Calculated properties

Formula, Space group, Case, Method, Remark, Result
RuAl, Pm-3m, "randomly placed Mg atoms on Ru sites, 11.8 per 100 lattice sites, or 24% of the Ru sites", PBEsol, -, density ρ 6.54 g/cm³; volume dilatation referred to a perfect lattice of as many sites (uncertain by no less than 0.5 percentage points) 5.9 %
adsorbate-free β-Ga2O3(010), -, "O atom (bonded to Mo) of intact adsorbed MoO2Cl2, at a coverage of 0.73/nm²", r²SCAN ΔSCF on r²SCAN+rVV10 geometries, "not checked against measurements; the surface is metastable, as it has a lower form; at best metastable, as a reacted form is lower", ΔBE_initial(O 1s) vs. O bonded to Mo in MoO2Cl2(g) 0.09 eV
4H-carborundum, -, "tantalum substituting for silicon, 4H polytype, charge -1, spin 1, on the quasi-cubic site of Si, about C3v symmetry, nucleus: C with 3 Si at 1.83 to 1.84 Å and 1 Ta at 2.07 Å, 2.07 Å from the atom with the most spin, mean of 3 alike", PBEsol on HSE06 geometries, -, net spin within the atom's Voronoi cell 0.064 electrons
a regular Si-Si bond near the interface of SiO2 on Si0.75Ge0.25(001) strained to Si, -, "1.5 Å into the Si0.75Ge0.25 from interface 1, total charge 0, reaction: Si-Si + H2O → Si-OH + H-Si", HSE06, one path at one site in one model; not checked against measurements, ΔE_rxn 0.06 eV
post-reaction complex of the ligand exchange SiF3CH3 + Al(CH3)3 → SiF2(CH3)2 + Al(CH3)2F in the gas phase, -, total electron spin 0, PW6B95-D3(BJ)//ωB97X-D3(BJ), not checked against measurements, relative enthalpy at 298 K (vs. separated reactants) -110.2 kJ mol⁻¹
a bilayer of GaSe-type In2SeTe (Se-In-In-Te from the bottom) on GaSe-type In2SeTe (Te-In-In-Se from the bottom) sliding from AbbA BccB to AbbA CaaC stacking, -, "sites lettered from the bottom, anions in capitals", HSE06-D3(BJ) on r²SCAN+rVV10 geometries, not checked against measurements, "change in the electrostatic potential discontinuity, top-side minus bottom-side vacuum -55.2 mV; switchable 2D polarization (half the absolute change in out-of-plane dipole moment per unit area) 0.244 pC/m"
Ti3SiC2 (titanium carbosilicide), P63/mmc, "germanium diffusing by the vacancy mechanism, substituting for Si, as a complex with a vacant Si site", RPBE on r²SCAN geometries, not checked against measurements, binding energy of the solute–vacancy pair (positive values mean binding) 0.01 eV
gaseous In(CF3), -, name: (trifluoromethyl)indium, binary-encounter-Bethe (BEB) theory on G0W0 levels//ωB97X-D3(BJ), not checked against measurements, total ionization cross section at an incident electron energy of 70 eV 9.19 Å²; total ionization cross section at an incident electron energy of 100 eV 9.60 Å²; total ionization cross section at an incident electron energy of 200 eV 8.61 Å²; total ionization cross section at an incident electron energy of 500 eV 5.65 Å²; total ionization cross section at an incident electron energy of 1000 eV 3.60 Å²
MgO (magnesium monoxide), -, "magnesium monovacancy next to nitrogen substituting for oxygen, charge +1, spin 1, about Cs symmetry, nucleus: Mg with 6 O at 2.03 to 2.26 Å, 2.81 Å from the atom with the most spin, mean of 2 alike", HSE06, the isotropic part lacks core polarization, ²⁵Mg HFC principal component Aii (smallest in magnitude) -0.82 MHz; magnesium-25 hyperfine interaction along the principal axis of second-strongest coupling -0.87 MHz; largest-magnitude principal value of the ²⁵Mg hyperfine tensor -1.68 MHz
Rh (elemental rhodium), Fm-3m, "Al_Rh-H_i pair, cell with 108 lattice sites, defect–defect distance 2.12 Å, 4 bridging host atoms, H 5-fold coordinated to Rh", r²SCAN, -, change in total relaxation volume on association of the two defects 0.0 Å³; largest displacement among the host lattice atoms 0.06 Å; Al Bader charge 2.08 e; shortest aluminum-rhodium distance 2.64 Å; offset Δr(Al) from the lattice site 0.07 Å; H Bader charge -0.14 e
InGaZnO4 with an amorphous structure, -, "O atom (neighbours Ga at 1.77 Å (which has 4 O), Ga at 1.82 Å (4 O); 3.6 Å from the defect) at an O vacancy with one H 2.1 Å away (charge -1; as H on metal; the missing O was bonded to 1 Ga and 2 Zn; the metals nearest to the vacant site are Zn at 1.4 Å, Ga at 1.6 Å, Zn at 2.8 Å, Zn at 3.4 Å and Zn at 3.6 Å)", r²SCAN, "such values missed their lab check; a learned potential made the glass; metals trap two of the electrons, and in HSE06 such forms are almost never as stable as charge +1; the sign means little, as η is near 1", ¹⁷O quadrupolar coupling constant C_Q -4.69 MHz; asymmetry ηQ of the quadrupole coupling tensor 0.93
CH2CHCH2 adsorbed on Ir(100), -, -, r²SCAN+rVV10//rev-vdW-DF2, the same calculation in rev-vdW-DF2 missed its lab check, formation energy w.r.t. CH4(g) + H2(g) 1.33 eV
adsorbed AsH3 on bare Al(111), -, "intact molecule, surface coverage 0.91 nm^-2", r²SCAN+rVV10, -, shortest bond from adsorbate As to surface Al 2.74 Å; largest Δr(As–H) upon adsorption -0.004 Å
zinc-blende boron nitride, -, "boron monovacancy next to silicon substituting for boron, ground-state structure at each charge state q", r²SCAN, not checked against measurements, "relaxation volume in charge state -1 with the Fermi level at the valence band maximum 8.2 Å³; V_rel (q = -1, EF = CBM) 7.6 Å³; minimum dE_f/dε over defect orientations for biaxial tensile strain in the (001) plane, q = -1, EF at the VBM -334 meV/%; (dE_f/dε_∥)_max over orientations, (001) biaxial strain, tension positive, q = -1, EF = E_VBM -275 meV/%; minimum ∂E_form/∂ε over orientations, uniaxial tension along [110] with lateral relaxation, charge state -1, Fermi level at Ev -193 meV/%; maximum strain derivative of the defect formation energy over orientations, uniaxial tension along [110], charge state -1, Fermi level at the VBM -84 meV/%"
"In-Ga-Zn oxide (amorphous, 1:2:1 metal atomic ratio)", -, "Ga atom (with a share of the trapped electrons; neighbours O at 1.90, 1.92 and 1.93 Å; nearest metal Zn at 2.49 Å; 1.69 Å from the defect) at an O vacancy (charge 0; the missing O was bonded to 2 Ga and 1 Zn; nearest metals Zn at 1.6 Å, Ga at 1.7 Å, Ga at 2.3 Å, Ga at 2.8 Å and Zn at 3.7 Å)", LAK on r²SCAN geometries, such values missed their lab check; a learned potential made the glass, ⁷¹Ga quadrupole coupling constant (C_Q) -24.4 MHz; asymmetry ηQ of the quadrupole coupling tensor 0.49
Y2O3 (yttrium sesquioxide), Ia-3, "C-type structure, uniaxial tensile stress along [110]", PBEsol, not checked against measurements, engineering strain at the peak of the tensile stress–strain curve 17.5 %
"In-Ga-Zn oxide (amorphous, 1:4:1 metal atomic ratio)", -, "O atom (bonded to 1 In, 1 Ga and 1 Zn at 1.90 to 2.10 Å), quenched structure 8, no defects", r²SCAN with semicore states, such values missed their lab check; a learned potential made the glass, ¹⁷O quadrupolar coupling constant C_Q 5.27 MHz
amorphous Ga-Zn oxide (Ga:Zn = 2:1), -, "O atom (bonded to 2 Ga and 1 Zn; 1.69 Å from the defect) at an O vacancy (charge +2; the missing O was bonded to 2 Ga and 1 Zn; nearest metals Ga at 2.0 Å, Ga at 2.4 Å, Zn at 2.9 Å, Ga at 3.0 Å and Zn at 3.7 Å)", r²SCAN, such values missed their lab check; a learned potential made the glass; includes a lasting rearrangement of the glass, ¹⁷O quadrupolar coupling constant C_Q -6.41 MHz; asymmetry ηQ of the quadrupole coupling tensor 0.64
a-HfO2 functionalized with OH at 6.7 groups/nm², -, "surface O atom (bonded to H and Hf, and to Hf of the adsorbate; accepting an H bond from O; 1.7 Å below the adsorbate-free surface's top heavy atom) beside the adsorbed product of the step O-Hf(C5H5)(NMe2)2* + H2O → O-Hf(C5H5)(NMe2)(OH)* + HNMe2 (earlier: HfCp(NMe2)3 binds at O-H and loses NMe2 as HNMe2), at a coverage of 0.84/nm²", HSE06 ΔSCF on r²SCAN+rVV10 geometries, "its lab check passed, but had no case like this; one small patch, and a learned potential made the glass; the product may have lower forms", "O 1s BE (vs. E_vac of the adsorbate-free surface, one-point calibration to experiment) 535.83 eV; XPS chemical shift of O 1s from the substrate component 1.48 eV"
interstitial hydrogen near the interface between amorphous Al2O3 and bixbyite In2O3(001), -, "distance to interface 1 = 1.2 Å, in a-Al2O3, CN(O) = 1 at q = +1, CN(In) = 2 at q = -1", HSE06, one site in one model; one charge is only metastable; this method missed its lab check; includes rebonding, "vertical level above valence band of bixbyite In2O3 (charge 0 to +1) 0.59 eV; E_relax after vertical transition (0 → +1) 5.24 eV; total mass-weighted displacement, +1/0 3.8 amu^½ Å"
Ni2Si (dinickel silicide), Pnma, "phosphorus hopping between interstitial positions, P on the Si site with that atom kicked out in the ground state, along the fastest diffusion direction, [010], PH3 and H2 at 1 bar each, assuming a dilute solution and no compound formation", RPBE + harmonic transition-state theory on rescaled r²SCAN geometries and vibrations, "not checked against measurements; the lowest interstitial has a host atom off its site, which may take a high barrier to reach; in the undisturbed crystal it would dissolve less, bind to vacancies more strongly and perhaps move faster; the small cell strains the saddle, raising its energy; reaching this path from the most stable site may cost more", base-10 logarithm of the permeability in atoms per meter per second at 100 °C -28.3; base-10 logarithm of the permeability in atoms per meter per second at 400 °C -5.4; base-10 logarithm of the permeability in atoms per meter per second at 800 °C 5.4
the product complex of the gas-phase protolysis NbCp(CO)4 + N2H4 → Nb(NH2NH)(CO)4 + CpH, -, singlet, ωB97X-D3(BJ), -, hydrogen–carbon distance for the bond that the reaction forms 1.10 Å; Mayer bond order of the H–C bond formed in the reaction 0.92
Si (elemental silicon), -, "manganese at an interstitial site next to gold at a substitutional site, ground-state structure at each charge state q", HSE06, -, "relaxation volume in charge state -1 with the Fermi level at the valence band maximum 13.0 Å³; V_rel (q = -1, EF = CBM) 15.8 Å³; change in formation energy per unit tensile biaxial strain in the (001) plane for charge state -1 with the Fermi level at the valence band maximum -100 meV/%; minimum ∂E_form/∂ε over orientations, uniaxial tension along [110] with lateral relaxation, charge state -1, Fermi level at Ev -53 meV/%; maximum strain derivative of the defect formation energy over orientations, uniaxial tension along [110], charge state -1, Fermi level at the VBM -40 meV/%"
perovskite CaTiO3 with 1 Cd for Ca in 8 formula units, -, "stress-free, space group Pm", HSE06 on r²SCAN+rVV10 geometries, not checked against measurements, calculated bandgap energy 4.02 eV
sandwich of non-crystalline SiO2 between ruthenium (0001) slabs enriched in oxygen by 1.1 atoms per nm², -, O atom (bonded to 1 Si at 1.60 Å and 1 Ti at 1.85 Å with an angle of 140°; bonded to the added Ti; 3.4 Å into the amorphous SiO2 from the electrode's outer plane) at Ti on Si's site (2.6 Å into the amorphous SiO2 from the electrode's outer plane) in a stack, r²SCAN, one small model of the interface, "ground-state QTAIM charge of O -1.47 e; on-site electron population difference, core-hole state minus ground state, in bands within ~1 eV of EF 0.00"
diamond-cubic Ge, Fd-3m, "As on Ge's site next to a vacancy of Ge, at the measured lattice, charge 0, spin 1/2, about Cs symmetry, nucleus: Ge with 4 Ge at 2.44 to 2.49 Å, 5.85 Å from the atom with the most spin, mean of 2 alike", r²SCAN on HSE06 geometries, probably depends on the cell's size; sensitive to the k-mesh, net spin within the atom's Voronoi cell 0.036 electrons
the reaction Al(C2H5)3I* → Al(C2H5)2I* + C2H5* on Al/Cu-terminated θ-CuAl2(101), -, -, harmonic transition-state theory on optB88-vdW//rev-vdW-DF2, "the same calculation in rev-vdW-DF2 missed its lab check on barriers; a bond is so stretched that an adsorbate may be little more than its pieces; the surface itself rearranges; the barrier may be too low, as DFT didn't follow the whole path", "log10(k_rev/s⁻¹) at 300 °C, per site at unit coverages -0.3"
clean W(110), -, "band of the bend of CH bonded to two C and W (mixed with the C-C stretch of CH bonded to two C and W; bend of CH bonded to two C and two W; the 3rd highest in wavenumber of 7 such; one mode per cell) at the reacting site after the step aniline → NHPh* + H* (aniline dissociates at a bond to H), 1.1 nm² per periodic cell", r²SCAN+rVV10, such values missed their lab check in r2SCAN+rVV10; the product may have lower forms, ω_harm 1076 cm-1; harmonic wavenumber ν̃ of the deuterated analogue (D instead of H) 797 cm-1
metathesis reaction WOF4 + GeH4 → WH(O)F3 + GeH3F in the gas phase, -, -, ωB97M-V//ωB97X-D3(BJ), not checked against measurements, heat of reaction ΔH at 298 K 76.9 kJ mol⁻¹; Gibbs free energy of the products relative to the reactants at 100 °C and 1 bar 65.6 kJ mol⁻¹; Gibbs free energy of the products relative to the reactants at 200 °C and 1 bar 62.5 kJ mol⁻¹; Gibbs free energy of the products relative to the reactants at 300 °C and 1 bar 59.4 kJ mol⁻¹; Gibbs free energy of the products relative to the reactants at 400 °C and 1 bar 56.4 kJ mol⁻¹
clean Pt(111), -, "reaction RuCp2 → Ru(C5H5)* + C5H5* (dissociative adsorption), in-plane supercell area 1.07 nm²", RPBE//r²SCAN+rVV10, r2SCAN+rVV10 missed its lab check on barriers; a higher saddle may lie on the way; its electronic state is in doubt; the saddle covers only a later part of the step, "kinetic barrier, largest minimum-to-TS energy rise 0.25 eV"
AlAs (aluminium arsenide), F-43m, "substitutional O on the As site at the As-core 90° Shockley partial, Burgers vector 1/6⟨112⟩, line along ⟨110⟩, glide plane (111), core structure: glide set, with the double-period reconstruction, one defect per 16.1 Å of line", HSE06 on r²SCAN geometries, "the same calculation in r2SCAN missed its lab check in Si; includes the potential of a charged line, which depends on the cell", "defect–dislocation binding energy at EF = EV + 0.77 eV, positive for attraction 1.88 eV; defect–dislocation binding energy at EF = EV + 1.45 eV, positive for attraction 3.48 eV"
"In-Ga-Zn oxide (amorphous, 1:3:6 metal atomic ratio)", -, "O atom (neighbours Zn at 1.90 Å (which has 3 O), Zn at 1.93 Å (3 O), Zn at 1.99 Å (4 O), Zn at 2.08 Å (4 O); H at 2.29 Å; 1.85 Å from the defect) at an O vacancy with one H 4.0 Å away (charge 0; as H on metal; the missing O was bonded to 1 Ga and 3 Zn; the metals nearest to the vacant site are Zn at 1.6 Å, Zn at 1.7 Å, Zn at 1.8 Å, Zn at 3.5 Å and Zn at 3.5 Å)", r²SCAN, not checked against measurements; a learned potential made the glass; this form is never the stable one in HSE06, ¹⁷O isotropic hyperfine coupling constant -43.9 MHz; smallest-magnitude principal value of the ¹⁷O hyperfine tensor -23.5 MHz; ¹⁷O HFC tensor principal value of intermediate magnitude -23.7 MHz; ¹⁷O hyperfine principal value (largest in magnitude) -84.6 MHz